Si(110), with one H on each top Si atom versus amorphous SiO2 with 4.1 OH per nm², initial uptake of bis(cyclopentadienyl)ruthenium with no inhibitor, precursor at 10 Pa
functional: transition-state theory on HSE06-D3(BJ)//r2SCAN+rVV10 (no better than guessing on published processes)
remark: r2SCAN+rVV10 missed its lab check on sticking probabilities; first steps on ideal surfaces, not a film's selectivity; one patch of a glass that a learned potential made; the slab has a lower form; this approach missed its lab check on selectivity
log10 of the uptake rate on H-terminated Si(110) over that on SiO2 at 150 °C: -9.0
log10 of the uptake rate on H-terminated Si(110) over that on SiO2 at 250 °C: -7.9
log10 of the uptake rate on H-terminated Si(110) over that on SiO2 at 350 °C: -7.1

Si0.5Ge0.5(100)-2×1 surface with one hydrogen atom bonded to each end of every dimer, reaction Si-H* + MoF6 → Si-MoF5* + HF, 1.22 nm² cell, gas at 10 Pa
functional: transition-state theory on HSE06-D3(BJ)//r2SCAN+rVV10
remark: r2SCAN+rVV10 missed its lab check on sticking probabilities; a higher saddle may lie on the way; a structure isn't fully relaxed; an electron probably moves on adsorption; its electronic state is in doubt; one random arrangement of the alloy; with estimated vibrations
log10 of the net rate per site in s⁻¹ at 150 °C, ignoring competing reactions: -0.5
log10 of the net rate per site in s⁻¹ at 250 °C, ignoring competing reactions: -0.1
log10 of the net rate per site in s⁻¹ at 350 °C, ignoring competing reactions: 0.1
log10 of the net rate per site in s⁻¹ at 450 °C, ignoring competing reactions: 0.3

bare TiN(100) slab, reaction Ru(EtCp)2 → C14H17Ru* + H* (by C-H scission, on the surface's metal atoms; Ru(EtCp)2 = bis(ethylcyclopentadienyl)ruthenium) at a full inhibitor layer of (dimethylamino)dimethyl(octyl)silane (bound by SiMe2(nOct)(NMe2) → SiC12H28N* + ½ H2; 1.1 per nm²), 1.78 nm² cell, gas at 10 Pa
functional: transition-state theory on rev-vdW-DF2//r2SCAN+rVV10
remark: not checked against measurements; with estimated vibrations
log10(k_rev/s⁻¹) at 250 °C: 12.1
log10 of the fraction of impinging molecules that react at 250 °C: -16.7

amorphous HfO2 with 6.7×10¹⁴ OH/cm², reaction O-H* + GaCl3 → O-GaCl2* + HCl at a full inhibitor layer of (dimethylamino)trimethylsilane (bound by SiMe3(NMe2) + H* → SiC3H9* + C2H7N; 2.5 per nm²), less one molecule per cell,, 1.19 nm² cell
functional: rev-vdW-DF2//r2SCAN+rVV10
remark: not checked against measurements; from a constrained structure, not a true saddle; one patch of a glass that a learned potential made; the true top may be higher
TS energy relative to separated reactants: -0.99 eV
inhibitor-induced shift in transition-state energy (inhibited minus uninhibited surface, each at its best site): -0.08 eV

Si(100)-2×1:H, with a single H on every dimer atom, reaction Si-H* + MoO2Cl2 → Si-(MoO2Cl2·H)*, 1.18 nm² cell, gas at 10 Pa
functional: transition-state theory on HSE06-D3(BJ)//r2SCAN+rVV10
remark: r2SCAN+rVV10 missed its lab check on sticking probabilities; a lower, reacted state exists; with estimated vibrations
Arrhenius activation energy of the reaction from the adsorbed state at 250 °C: 0.69 eV
log10[k(250 °C)/s⁻¹] for the adsorbed precursor state reacting: 5.4
log10(k_rev/s⁻¹) at 250 °C: 4.4
base-10 logarithm of the per-site forward rate in s⁻¹ at 250 °C, assuming no reverse reaction: -1.8

bare Ru(0001) surface, reaction CCTBA → C12H9Co2O6* + H* (by C-H scission; CCTBA = dicobalt hexacarbonyl tert-butylacetylene) at a full inhibitor layer of (dimethylamino)trimethylsilane (bound by SiMe3(NMe2) → SiC5H14N* + ½ H2; 1.9 per nm²), less one molecule per cell,, 1.57 nm² cell
functional: r2SCAN+rVV10
remark: not checked against measurements
reaction energy before product desorption, relative to the separated reactants: -8.13 eV

bare Mo(110) surface, MoCl5 adsorbed on a full inhibitor layer of octylphosphonic acid (bound by OctPO3H2 → PC8H18O3* + ½ H2; 5.9 per nm²), less one molecule per cell,, 1.54 nm² cell
functional: transition-state theory on rev-vdW-DF2//r2SCAN+rVV10
remark: not checked against measurements; each molecule is taken to wait as the bound ion; the adsorbed precursor is ionized, so this holds only at about one per cell; the reference layer relaxed to a lower form; with estimated vibrations
Arrhenius activation energy of molecular desorption at 400 °C: 1.24 eV
log10 of the rate coefficient for molecular desorption in s⁻¹ at 250 °C: 4.9
log10 of the rate coefficient for molecular desorption in s⁻¹ at 400 °C: 7.6
log10 of the rate coefficient for molecular desorption in s⁻¹ at 550 °C: 9.3

amorphous Al2O3 with 7.2×10¹⁴ OH/cm², reaction [C6H5FN]* + MoCl5 → Cl* + [C6H5FN]MoCl4 at a full inhibitor layer of FC6H4NH2 (bound by FC6H4NH2 + OH* → C6H5NF* + H2O; 3.6 per nm²), less one molecule per cell,, 1.11 nm² cell, gas at 10 Pa
functional: transition-state theory on optB88-vdW//r2SCAN+rVV10
remark: not checked against measurements; from a constrained structure, not a true saddle; one patch of a glass that a learned potential made; the products lie above the transition state; the slab has a lower form; with estimated vibrations
log10[k(400 °C)/s⁻¹] for the adsorbed precursor state reacting: 5.5

bare cubic TaN(100), distorted, HfCl4 adsorbed on a full inhibitor layer of ethanol (bound by EtOH → C2H5O* + ½ H2; 7.8 per nm²), less one molecule per cell,, 1.54 nm² cell
functional: rev-vdW-DF2//r2SCAN+rVV10
remark: not checked against measurements; its electronic state is in doubt; the adsorbed precursor has a lower state, perhaps behind a barrier; the ideal slab's distortion is peculiar to this cell
energy change on adsorption of the intact molecule (negative if bound): -0.33 eV

model SiOCH: methylated a-SiO2, 2.8 Si-CH3 nm⁻², 1.4 OH nm⁻², reaction O-H* + Ni(dmap)2 → O-Ni(dmap)* + Hdmap (Ni(dmap)2 = bis(1-dimethylamino-2-propoxo)nickel), 1.45 nm² cell
functional: rev-vdW-DF2//r2SCAN+rVV10
remark: r2SCAN+rVV10 missed its lab check on barriers; a lower path may exist; a spin crossing wasn't calculated; its electronic state is in doubt; one patch of a glass that a learned potential made; the slab may have a lower form
activation energy from the adsorbed state: 0.87 eV
TS energy relative to separated reactants: -0.34 eV

bare Cu(111) surface, HfCl4 adsorbed on a full inhibitor layer of 1,2-ethanedithiol (bound by ethanedithiol → C2H5S2* + ½ H2; 6.1 per nm²), less one molecule per cell,, 1.48 nm² cell
functional: transition-state theory on optB88-vdW//r2SCAN+rVV10
remark: not checked against measurements; the reference layer relaxed to a lower form; with estimated vibrations
Arrhenius activation energy of molecular desorption at 250 °C: 1.20 eV
log10 of the rate coefficient for molecular desorption in s⁻¹ at 150 °C: 2.5
log10 of the rate coefficient for molecular desorption in s⁻¹ at 250 °C: 5.2
log10 of the rate coefficient for molecular desorption in s⁻¹ at 350 °C: 7.1

bare W(110) surface, dimethylbis(methylcyclopentadienyl)hafnium adsorbed on a full inhibitor layer of aniline (bound by aniline → C6H6N* + ½ H2; 2.7 per nm²), less one molecule per cell,, 1.48 nm² cell
functional: r2SCAN+rVV10
d_min(H_molecule–W_surface): 2.82 Å
elevation of the precursor's Hf above the highest non-hydrogen atom of the undisturbed layer: 2.7 Å
net Bader charge of the adsorbed molecule: -0.06 e